{"compound": "C18H16", "space_group": "P21/c", "method": "r²SCAN", "bandgap (r2SCAN, SOC not included) [eV]": 1.80}